PBE gives ordered PtGe₀.₅Si₀.₅ [P2₁/m] a volume of 16.2 Å³ per atom. WC gives a 2D sheet of ordered In₀.₅Ga₀.₅Se a min. optical phonon freq. at Γ (imag. as negative) of 43.50 cm^-1. Stillinger-Weber (force field) predicts that HgZn₄S₃Se₂ [R3m] has a min. optical phonon freq. at Γ (imag. as negative) of 38.61 cm^-1. PBE gives W₄Cr [R3̄m] (-1% biaxial strain in the (11-20) plane) a volume of 15.1 Å³ per atom. PET-OMat-S+D3(BJ) (machine-learned potential) gives chloromagnesite (MgCl₂) a Hill-averaged shear modulus GH of 15.61 GPa, a Hill Young's modulus EH of 39.05 GPa, a c11 of 72.16 GPa, a c12 of 19.00 GPa, a c13 of 9.48 GPa and a c33 of 33.90 GPa. PBE predicts that MgSO4 [Cmcm] (+3.6% shear strain between [010] and [100]) has an effective mass of electrons of 0.50 mₑ. rev-vdW-DF2 gives H2O [P42nm] (+2.4% uniaxial strain along [001]) a theoretical electronic band gap of 5.42 eV. Measurements on unstrained H2O (ice, P63/mmc) find an optical gap of 7.4 eV (ultraviolet absorption edge). PET-OMat-S (machine-learned potential) predicts that CuAu-ordered Ga₀.₅Al₀.₅As [P4̄m2] (-1% biaxial strain in the (001) plane) (remark: without LO-TO splitting) has a highest phonon wavenumber at q = 0 (without LO–TO splitting) of 363 cm^-1. PET-OMat-S (machine-learned potential) predicts that LaYTi₂O₆ [P4/mmm] has a volume of 12.1 Å³ per atom. PBE gives hexagonal Li₃P a theoretical lowest direct band-gap energy E_dir of 2.125 eV. PBEsol predicts that Ca2CuO3 [Immm] (+3.6% shear strain between [001] and [100]) has a D(E) averaged from about 0.2 eV below to about 0.2 eV above EF of 0.117 states/eV per atom, an energy relative to the unstrained structure of 2.380 meV/atom and a τ of 1.715 GPa. WC predicts that Ru₃Ni [P6̄m2] has a D(E) averaged from about 0.2 eV below to about 0.2 eV above EF of 0.978 states/eV per atom and a mean Fermi speed of 4.175 10⁵ m/s. MS2 gives ZrTiPt2Si4 [Pm] a D(E) averaged from about 0.2 eV below to about 0.2 eV above EF of 0.337 states/eV per atom. PET-OMAD-S (machine-learned potential) gives In₅GaBi₆ [P4̄m2] a heat of formation of 0.00 eV atom⁻¹. r2SCAN gives ordered SnSe₀.₂₅Te₀.₇₅ [P4/mmm] (-4.5% biaxial strain in the (001) plane, other dimensions held) an energy relative to the unstrained structure of 61.95 meV/atom and a direction-averaged in-plane stress σip (positive for tension) of -8.133 GPa. LDA gives CoNi₂Si₆ [P3̄m1] (+1% biaxial strain in the (0001) plane, other dimensions held) a D(E) averaged from about 0.2 eV below to about 0.2 eV above EF of 0.213 states/eV per atom.